First-principles data

| compound | case | theory | remark | ΔE_pen of the molecule through the layer, relative to the free gas-phase molecule [eV] |
|---|---|---|---|---|
| SiH4 adsorbed on the Ir(111) surface with 3.1 preadsorbed acetylacetonate ligands per nm² | 1.61 nm² cell, acac: acetylacetonate | RPBE//rev-vdW-DF2 | the layer has a lower arrangement that the search missed; the search may have missed a lower arrangement of the layer; a rough estimate, and no saddle | 0.59 |
| SiH4 adsorbed on the Cl-precovered Si-terminated C54-TiSi2(111) surface (10.3 Cl/nm²) | A = 1.36 nm² | rev-vdW-DF2 | the layer has a lower arrangement that the search missed; may include a further rebuilding of the surface; a rough estimate, and no saddle; the path's top lies elsewhere | 0.43 |
| adsorbed SiH2Cl2 on CoSi(100) (mixed Co/Si termination, Cl precoverage 8.5 nm⁻²) | A = 1.17 nm² | r2SCAN+rVV10//rev-vdW-DF2 | the slab's lower magnetic state isn't used; a rough estimate, and no saddle | 0.61 |
| CH3-precovered Mo(110) (7.1 CH3 per nm²) with adsorbed Al(CH3)3 | A = 1.12 nm² | r2SCAN+rVV10//rev-vdW-DF2 | a rough estimate, and no saddle; the path's top lies elsewhere | 0.23 |